First-principles data

Formula  Space group  System  Functional  Remark  Result
2×1-reconstructed (100) face of silicon with each row consisting of identically oriented NH2–Si–Si–H dimers  -  band of the bend of SiH bonded to three Si (4 modes per cell) at the reacting site before the step N-H* + MoO2Cl2 → N-MoO2Cl* + HCl, cell covering 1.2 square nanometres  PBEsol  -  intensity-weighted band center in the harmonic approximation 582 cm⁻¹
Q³ α-cristobalite SiO2(101) surface (4.9 SiOH nm⁻²)  -  band of the Si-O stretch of OH bonded to Si (mixed with the bend of OH bonded to Si; motion of the slab's own bonds; 4 modes per cell) at the reacting site before the step O-H* + SiH2I2 → O-SiH2I* + HI, cell covering 1.6 square nanometres  PBEsol  such values missed their lab check in r2SCAN+rVV10  intensity-weighted band center in the harmonic approximation 905 cm⁻¹
beta-Si3N4  P63/m  C on Si's site next to Hf on Si's site, charge -2, C1 symmetry, local vibrational mode: the 2nd highest of 2, mainly a stretch of N-C  PBEsol at r2SCAN's lattice  -  mode frequency (harmonic) 1238 cm⁻¹